DFT results

β-silicon nitride (P6_3/m, No. 176), Mg_Si, charge -2, atom: N with 2 Si at 1.65 Å and 1 Mg at 1.94 Å, 1.9 Å from the defect; r2SCAN ΔSCF (remark: such values missed their lab check); N 1s binding energy shift with respect to the corresponding site in the pristine bulk: -2.66 eV; N 1s core-level binding energy shift relative to the average over N sites in the perfect crystal: -2.56 eV; initial-state component of the nitrogen 1s XPS chemical shift, referenced to the same crystallographic site in the defect-free host: -2.69 eV; ΔEB(N 1s) due to final-state effects (vs. the same site in the pristine host): 0.03 eV
NMe3 adsorbed on bare C54-TiSi2(001), intact molecule, surface coverage 0.64 nm^-2; r2SCAN+rVV10 (remark: the thin slab distorts; the surface is metastable, as it has a lower form); minimum N-Ti distance between adsorbate N and surface Ti: 2.40 Å; maximum adsorption-induced C–N bond length change: 0.030 Å
gaseous InH2(OH), name: dihydrido(hydroxo)indium; PBE0-D3(BJ)//ωB97X-D3(BJ) (remark: not checked against measurements); first vertical ionization energy: 10.48 eV; adiabatic IE: 9.66 eV; electron affinity (adiabatic): 0.61 eV; first VDE of the corresponding monoanion: 1.39 eV
bare Ru(0001) surface, tetrakis(ethylmethylamido)hafnium adsorbed on a full inhibitor layer of butanethiol (bound by BuSH → C4H9S* + ½ H2; 5.7 per nm²), less one molecule per cell,, 1.57 nm² slab cell, gas phase at 10 Pa; transition-state theory on optB88-vdW//r2SCAN+rVV10 (remark: not checked against measurements; with estimated vibrations); common logarithm of the fraction of sites occupied by the intact molecule at equilibrium at 250 °C, disregarding reactions: -7.8
one adsorbed Ti atom on an Mo(100) substrate; r2SCAN+rVV10 (remark: this method missed its lab check on barriers; the slab's magnetism may be an artefact); surface migration energy by the hopping mechanism, easiest direction: 0.730 eV
bromine–rhodium neutral-atom pair in isolation, lowest-energy state found, zero impact parameter, as a function of c.m. collision energy; scalar-relativistic r2SCAN (remark: not checked against measurements); closest-approach distance at 1 eV: 1.783 Å; closest-approach distance at 3 eV: 1.711 Å; closest-approach distance at 10 eV: 1.562 Å; closest-approach distance at 30 eV: 1.366 Å; closest-approach distance at 100 eV: 1.120 Å; closest-approach distance at 300 eV: 0.892 Å
amorphous In-Ga-Zn oxide (In:Ga:Zn = 2:2:1), In atom (bonded to 5 O; 3.63 Å from the defect) at interstitial H (charge +1; as a hydroxyl; nearest metals Zn at 2.5 Å, Zn at 2.7 Å, Ga at 2.8 Å, In at 2.8 Å and In at 2.9 Å); r²SCAN (remark: such values missed their lab check, which had only other elements; a learned potential made the glass); C_Q (e²qQ/h) of ¹¹⁵In: 113 MHz; electric field gradient asymmetry parameter: 0.71
dried amorphous SiO2 substrate with exposed, strained silicon sites and 1.4 × 10¹⁴ free OH groups per cm², C atom (in C7H5CoO2; bonded to O and Co, and to O of the surface) of reacted CoCp(CO)2 (inserted into a surface Si-O bond), surface coverage 0.69 nm⁻²; r2SCAN ΔSCF on r2SCAN+rVV10 geometries (remark: not checked against measurements; one small patch, and a learned potential made the glass; the surface is metastable, as it has a lower form; other products may be lower); core-level C 1s binding-energy shift (relative to C bonded to O and Co in gaseous CoCp(CO)2): 0.77 eV; initial-state part of the C 1s shift (relative to C bonded to O and Co in gaseous CoCp(CO)2): 1.55 eV; final-state (screening) part of the C 1s shift (relative to C bonded to O and Co in gaseous CoCp(CO)2): -0.78 eV
4H-silicon carbide (P6_3mc, No. 186), V_C-B_Si complex, on the hexagonal site of C and the quasi-cubic site of Si, magnetic moment 0 μB at charge +1 and 1 μB at charge 0, metastable configuration at charge +1; HISS (remark: this method missed its lab check); E(+/0) - E_VBM: 2.43 eV; E_CBM - E(+/0): 1.25 eV
low-density a-InGaZnO4 (ρ = 5.24 g/cm³), In atom (with a share of the trapped electrons; neighbours O at 2.14, 2.18, 2.22 and 2.47 Å; nearest metal In at 2.93 Å; 1.75 Å from the defect) at an O vacancy (charge 0; the missing O was bonded to 2 In and 1 Zn; nearest metals In at 1.6 Å, In at 1.7 Å, Zn at 2.2 Å, Ga at 3.2 Å and Zn at 3.3 Å); LAK on r2SCAN geometries (remark: such values missed their lab check, which had only other elements; a learned potential made the glass); C_Q (e²qQ/h) of ¹¹⁵In: -196 MHz; electric field gradient asymmetry parameter: 0.79
amorphous In-Ga-Zn oxide (In:Ga:Zn = 2:3:1), O atom (of a hydroxyl; neighbours Ga at 2.05 Å (which has 5 O), Ga at 2.09 Å (6 O), In at 2.38 Å (5 O); H at 0.969 Å; 0.97 Å from the defect) at interstitial H (charge -1; as a hydroxyl; nearest metals Ga at 2.3 Å, Ga at 2.4 Å, Ga at 2.5 Å, In at 2.5 Å and In at 2.8 Å); HSE06 on r2SCAN geometries (remark: such values missed their lab check; a learned potential made the glass; it may ionize in a larger cell; metals trap two of the electrons, and in HSE06 such forms are almost never as stable as charge +1); ¹⁷O quadrupolar coupling constant C_Q: -5.25 MHz; electric field gradient asymmetry parameter: 0.16
pristine Rh(111), O atom (in O3Ru; bonded to Ru, and to Rh of the surface; one of 2 alike) of reacted RuO4 (split into O3Ru (on Rh) and O (on Rh)), surface coverage 1.01 nm⁻²; PBEsol ΔSCF on r2SCAN+rVV10 geometries (remark: not checked against measurements; other products may be lower); O 1s binding energy plus the adsorbate-free surface's work function minus the 1s binding energy of O bonded to Ru in gaseous RuO4: -4.19 eV
gas-phase Ga(GeH3)Cl2 fragmentation yielding GaCl2 and GeH3; r2SCAN-D4//ωB97X-D3(BJ) (remark: not checked against measurements); bond dissociation energy at 0 K: 2.71 eV
an adlayer of Cp on Si-terminated NbSi2(10-12), 2.05 nm² cell; optB88-vdW//rev-vdW-DF2 (remark: not checked against measurements); average formation energy per adsorbate with respect to CH4 and H2 gases, 3.9 adsorbates/nm²: 5.42 eV; average formation energy per adsorbate with respect to CH4 and H2 gases, 4.4 adsorbates/nm²: 5.59 eV; average formation energy per adsorbate with respect to CH4 and H2 gases, 5.9 adsorbates/nm²: 6.00 eV
Hf0.5Zr0.5O2, tetragonal, S.G. P42/nmc, cation sites 12.5% Sc and 12.5% Nb, fully relaxed, single Hf12Zr12Sc4Nb4O64 SQS; r2SCAN+rVV10 (remark: this method missed its lab check); mean static k value at fixed strain: 51.2; smallest principal component of the clamped static dielectric tensor: 19.1; ε2^S (static, ε1^S ≤ ε2^S ≤ ε3^S, principal values): 56.4; highest principal component of the static clamped-strain permittivity: 78.1
antiparallel bilayer of H-MoTe2 in AbA CbC stacking, stacking notation starts at the bottom, capitals mark anions; HSE06 on r2SCAN+rVV10 geometries (remark: not checked against measurements); K-point valence band edge referenced to the upper vacuum level: -5.206 eV; wavefunction weight on layer 1 from the bottom at the valence band edge Ev: 50 %; wavefunction weight on layer 2 from the bottom at the valence band edge Ev: 50 %; conduction band edge at K with respect to the vacuum level above the slab: -3.702 eV; share of the CBM partial charge density in layer 1 from the bottom: 50 %; share of the CBM partial charge density in layer 2 from the bottom: 50 %
amorphous Si2N2O surface terminated with 1.7 NH2, 3.4 OH and 3.4 NH groups per nm², tricarbonyl(trimethylenemethane)ruthenium adsorbed on a full inhibitor layer of (dimethylamino)trimethylsilane (bound by SiMe3(NMe2) + H* → SiC3H9* + C2H7N; 2.5 per nm²), 1.18 nm² surface unit cell; transition-state theory on optB88-vdW//r2SCAN+rVV10 (remark: not checked against measurements; one patch of a glass that a learned potential made; the slab has a lower form; with estimated vibrations); log10 of the rate constant for non-dissociative desorption in s⁻¹ at 150 °C: 11.7; log10 of the rate constant for non-dissociative desorption in s⁻¹ at 250 °C: 12.8
Hf5NiSn3 (P6_3/mcm, No. 193), r2SCAN lattice parameters and atomic positions; r2SCAN + Boltzmann transport with a constant mean free path (remark: this method missed its lab check; the bands' parts of the mean Hall coefficient nearly cancel, so unequal scattering could change even its sign; so anisotropic that a polycrystal's value can lie far from the mean); 1/(e·abs(mean RH)) at 295 K: 11.3 ×10²² cm⁻³; Hall mobility per nanometre of carrier mean free path (T = 295 K): 0.327 cm² V⁻¹ s⁻¹
bare (001) face of tetragonal-phase SrTiO3, terminated by a SrO plane, etch step *OH + *OH → *O + H2O(g) (H2O forming from OH and a neighbouring OH; once the site has reacted with 2 HBr), surface unit cell of 1.21 nm²; r2SCAN+rVV10 (remark: the initial surface may have a lower form; the saddle covers only a later part of the step); zero-point-energy contribution to the activation barrier: -0.10 eV
decomposition of adsorbed SiH2I to adsorbed SiH2 and adsorbed I on the silicon-terminated (10-11) face of hexagonal MoSi2; optB88-vdW//rev-vdW-DF2 (remark: not checked against measurements; the surface itself rearranges); reaction energy relative to isolated adsorbed species, without coadsorbate interactions: -0.52 eV
gas-phase reaction Ir(EtCp)(CO)2 → Ir(CO)2 + EtCp; CCSD(T)//PBE0-D3(BJ) (remark: not checked against measurements; spin-orbit coupling is treated only roughly); enthalpy of reaction at 298 K: 400.6 kJ mol⁻¹
H interstitial near the Al2O3/GaN(0001) interface, interface 1: amorphous Al2O3 on the (0001) Ga-terminated face of GaN, site 5.1 Å into the Al2O3, bonded to 1 O at q = +1, to 1 Al at q = -1; r²SCAN (remark: one site in one model; one charge is only metastable; includes a wider rearrangement of the stack; the same calculation in HSE06 missed its lab check); +1/-1 CTL relative to the GaN VBM: 2.50 eV
reactant complex of the gas-phase reaction HfCpCl3 + HOSiH2OSiH2OH → Hf(OSiH2OSiH2OH)Cl3 + CpH, singlet; path: direct proton transfer from the second OH; second reactant: a molecular model of a pair of neighbouring silanols; surface modeled: silica; ωB97X-D3(BJ); S − ΣS(free reactants) at 298 K, 1 bar: -233.2 J/(mol K); d(Hf–O) of the additional bond between the reactants: 2.38 Å; MBO of the extra Hf–O bond between the two reactants: 0.35; Σq_Hirshfeld (atoms of reactant 1): -0.21 e
aqueous cleavage of the Si-O bond of Si(OH)-O at a bridgehead of the cage Si(OSiH2O)3SiH (a cluster model of SiO2) by H3PO4, extra explicit waters: 3, etchant: 1 M, mechanism: associative; ωB97M-V/SMD//B3LYP-D4 (remark: this method missed its lab check); largest free energy barrier at 25 °C measured from the reactants or any preceding minimum: 72.6 kJ mol⁻¹; log10 of the Eyring rate constant per bond (s⁻¹) at 25 °C and 1 M etchant: 0.1; common logarithm of the per-bond second-order rate constant k2 in L mol⁻¹ s⁻¹ (Eyring theory, 25 °C, infinite dilution): 0.1
elementary step RhCl2* → RhCl* + Cl* at the Al/Rh-terminated (110) surface of RhAl; rev-vdW-DF2 (remark: this method puts whole depositions too far uphill); reaction energy relative to isolated adsorbed species, without coadsorbate interactions: 0.22 eV
oxidative addition reaction RhCl(CO) + Si2H6 → Rh(SiH3)2Cl(CO) in the gas phase; PBE0-D3(BJ)//ωB97X-D3(BJ) (remark: the same calculation in ωB97M-V missed its lab check on transition metals' reaction enthalpies); ΔH_rxn at 298 K: -236.1 kJ mol⁻¹
the gas-phase dissociative electron attachment e⁻ + WS → W⁻ + S; PBE0-D3(BJ)//ωB97X-D3(BJ) (remark: not checked against measurements; includes a large, rough spin-orbit shift; a ground state's spin is unsure); reaction threshold energy from thermochemistry at 0 K: 3.97 eV
the gas-phase reaction Zr(NH2)4 → Zr(NH2)3 + NH2; r2SCAN-D4//PBE0-D3(BJ) (remark: not checked against measurements); bond dissociation energy at 298 K (as an enthalpy): 391.5 kJ mol⁻¹
4-layer stack of InSe in AbbA BaaB AbbA BaaB stacking, stacking notation starts at the bottom, capitals mark anions; optB86b-vdW (remark: not checked against measurements); VBM energy with the top-side vacuum level set to zero: -5.638 eV; conduction band edge with respect to the vacuum level above the slab: -4.929 eV
Ti5Si3 (P63/mcm), (10-11) surface, outer planes as cut: Si/Ti/TiSi/Ti at depths of 0.0/0.1/0.4/0.8 Å; r2SCAN+rVV10//rev-vdW-DF2 (remark: not checked against measurements); electron work function: 3.8 eV; vs experiment: Ti5Si3 (P63/mcm): work function = 3.71 eV
outward diffusion of O at the ferromagnetic Co(0001) surface, 2.1 O/nm², subsurface (≤ 2.15 Å deep) → surface, most stable site of each; rev-vdW-DF2; overall ΔE‡ (no ZPE correction): 0.04 eV; ZPE correction to the activation energy: -0.01 eV; ν0(300 °C): 5.9e+12 s⁻¹
Si28B6P4O75 model of BPSG with three B and two P for every 14 Si, reaction B-O + HF → B-F + H-O of one molecule with one B-O bond, at one 1.36 Å bond picked for a low transition state, with the attacked B bonded to 3 O, and the leaving O to 1 B and 1 Si at an angle of 139° to the bond, in the product; r2SCAN+rVV10 (remark: the glass is a bond-switching model; the attacked bond doesn't fully break); net Bader charge of the boron atom under attack: 2.46 e; Bader charge of the leaving oxygen: -1.47 e; partial charge (Bader) on the molecule's F: -0.87 e; Bader charge on the transferred H atom: 0.67 e